Calculated properties

CaHgO$_{2}$ (Cmcm), (001) surface / r²SCAN (remark: perhaps lowered by a distortion) / surface energy 0.80 J/m²
Be$_{7}$SiN$_{6}$ (C222), (310) surface / r²SCAN / surface energy 1.71 J/m²
ZnTaMo$_{3}$O$_{8}$ (P2$_{1}$), (001) surface / r2SCAN+U / surface energy 1.23 J/m²
C40 TaSi2 (P6422), (21-30) surface / r²SCAN / surface energy 2.36 J/m²
KAl$_{2}$GeAs (P2/m), (201) surface / r2SCAN+rVV10 / surface energy 0.57 J/m²
kyanite (Al$_{2}$SiO$_{5}$), (101) surface / r²SCAN / surface energy 1.47 J/m²
MoTc (P-3m1), (10-12) surface / r2SCAN+rVV10 / surface energy 3.21 J/m²
Li$_{3}$AuZnAlAs$_{3}$ (C222$_{1}$), (311) surface / r²SCAN (remark: may be polar) / surface energy 0.54 J/m²
ScZr$_{7}$Ru (R3), (12-32) surface / r²SCAN / surface energy 1.63 J/m²
Mg2AsI6Br (P-1), (001) surface / r²SCAN / surface energy 0.02 J/m²
rock-salt SnSe (Fm-3m), (100) surface / r²SCAN / surface energy 0.19 J/m²
Cs4TlZr7Ti4Nb7O42 (P1), (100) surface / r²SCAN / surface energy 0.26 J/m²